First-principles data

formula	space group	theory	result	expt.
AgRhP2S6	P-31c	r²SCAN+rVV10	crystallographic density Dx 3.83 g/cc; cohesion energy 3.81 eV/atom	-
rocksalt BaS	Fm-3m	r²SCAN+rVV10	crystallographic density Dx 4.31 g/cc; energy above the lowest-energy combination of other phases -327 meV atom⁻¹; cohesion energy 5.10 eV/atom	density = 4.3 g/cm³ (cubic, 293 K), cohesive energy = 918 kJ/mol (heats of formation)
IrSbTa	F-43m	DFT (PBE)	crystallographic density Dx 13.43 g/cc; energy above the lowest-energy combination of other phases 259 meV atom⁻¹; cohesion energy 6.24 eV/atom; density of states at the Fermi energy 1.69 per eV per atom	-
Rb2S4U	I4/mmm	r²SCAN+rVV10	crystallographic density Dx 4.11 g/cc; energy above the lowest-energy combination of other phases 25 meV atom⁻¹; cohesion energy 4.34 eV/atom	-
Ba2FeN3	Cmce	r2SCAN meta-GGA	crystallographic density Dx 5.77 g/cc; energy above the lowest-energy combination of other phases 29 meV atom⁻¹; cohesion energy 4.48 eV/atom; density of states at the Fermi energy 0.10 per eV per atom	-
KPrTe2	R-3m	DFT (PBE)	crystallographic density Dx 4.67 g/cc; energy above the lowest-energy combination of other phases -112 meV atom⁻¹	-
LiMgAg3Al	I4/mmm	r2SCAN meta-GGA	crystallographic density Dx 6.45 g/cc; cohesion energy 2.80 eV/atom; density of states at the Fermi energy 0.27 per eV per atom	-
B2 RuTa	Pm-3m	r2SCAN meta-GGA	crystallographic density Dx 14.84 g/cc; energy above the lowest-energy combination of other phases 98 meV atom⁻¹; cohesion energy 7.46 eV/atom; density of states at the Fermi energy 0.99 per eV per atom	RuTa (L1_0, P4/mmm): density = 14.83 g/cm³
Zr2V3Os	P63/mmc	r2SCAN meta-GGA	crystallographic density Dx 8.80 g/cc; energy above the lowest-energy combination of other phases 17 meV atom⁻¹; cohesion energy 5.91 eV/atom; density of states at the Fermi energy 0.74 per eV per atom	-
In2SSe2	R3m	r²SCAN+rVV10	crystallographic density Dx 5.30 g/cc; energy above the lowest-energy combination of other phases 2 meV atom⁻¹; cohesion energy 3.46 eV/atom	-
B2Nb2Ta	P4/mbm	DFT (PBE)	crystallographic density Dx 10.11 g/cc; energy above the lowest-energy combination of other phases -4 meV atom⁻¹; cohesion energy 7.59 eV/atom; density of states at the Fermi energy 0.28 per eV per atom	-
Cs2PtTe2	Cmcm	optB86b-vdW	crystallographic density Dx 6.32 g/cc; energy above the lowest-energy combination of other phases 96 meV atom⁻¹	-